{"compound": "Sc3ZnO", "space_group": "P63/m", "system": "neutral N interstitial, 30-atom cell", "method": "HISS", "DOS within ~0.4 eV of EF [states/eV per atom]": 0.562}
{"compound": "LaLuGa₂O₆", "space_group": "R32", "method": "r2SCAN+D3(BJ)-ATM", "average high-frequency dielectric constant": 4.441, "isotropically averaged refractive index n(λ → ∞)": 2.107, "linear birefringence (e-ray index minus o-ray index)": -0.061}
{"compound": "TaRh₂Zn", "space_group": "I4/mmm", "method": "r2SCAN+SOC", "DOS within ~0.4 eV of EF [states/eV per atom]": 0.313}
{"compound": "La2Ag2Al3", "space_group": "C2/m", "system": "Ni substituting for Al (5-fold site), 1 in 12", "method": "PBEsol", "DOS within ~0.4 eV of EF [states/eV per atom]": 0.639}
{"compound": "SnZnSeTe", "system": "neutral Zn vacancy in a sheet, 36-atom cell, from the pure elements", "method": "r2SCAN", "E_form [eV]": 1.89}
{"compound": "AgAlO₂", "space_group": "Pna2₁", "system": "Ca_Ag, 1 in 8", "method": "HSE06", "substitution energy [eV]": -4.23}
{"compound": "Ca₂SnO₄", "space_group": "Pbam", "system": "Na_Ca, 1 in 8", "method": "r2SCAN+D3(BJ)", "substitution energy [eV]": 5.25}
{"compound": "CdAs₄", "space_group": "P2₁/c", "method": "BEEF-vdW", "DOS within ~0.4 eV of EF [states/eV per atom]": 0.112}
{"compound": "SrHfCu₄Al₂", "space_group": "P6̄m2", "system": "V_Sr×, 32-atom cell", "method": "r2SCAN+D3(BJ)-ATM", "DOS within ~0.4 eV of EF [states/eV per atom]": 0.438}
{"compound": "LiAg₃Cl₄", "space_group": "I4̄2m", "method": "HSE06", "CBM effective mass [m_0]": 0.40}
{"compound": "TaMoN₂", "space_group": "P6̄m2", "system": "(112̄0)-oriented surface, 7.2 Å film", "method": "PBEsol", "specific surface energy [J/m2]": 2.85}
{"compound": "AlNbO₄", "space_group": "I4₁md", "system": "Cd_Al, 1 in 6", "method": "HSE06", "remark": "doubtful", "computed largest spacing between adjacent energy levels near the Fermi level [eV]": 2.008}
{"compound": "Zr3C2S", "space_group": "P63/mmc", "system": "N substituting for C, 1 in 16", "method": "LDA", "DOS within ~0.4 eV of EF [states/eV per atom]": 0.247}
{"compound": "LuVO₃ perovskite", "system": "(100)-oriented surface, 5.5 Å film", "method": "HSE06", "average nearest-neighbour interatomic distance [Å]": 1.964, "distance between the top and bottom atomic planes of the slab [Å]": 4.557, "closest atom–atom distance [Å]": 1.875}
{"compound": "Mn₄RhCo₃", "space_group": "I4/mmm", "system": "(100)-oriented surface, 4.0 Å film", "method": "PBEsol+SOC", "DOS within ~0.2 eV of EF [states/eV per atom]": 1.206, "largest local magnetic moment (spin contribution) [μ_B]": 3.863, "largest single-atom μ_orb (magnitude) [μ_B]": 0.141}
{"compound": "V₅Ru₆Si", "space_group": "Cmmm", "system": "(010)-oriented surface, 19.0 Å film", "method": "r2SCAN", "work function Φ [eV]": 4.82}